Computed values

SevenNet-0 (machine-learned potential) predicts that AlMg3Ba2 (R-3m) has a compression modulus of 25 GPa.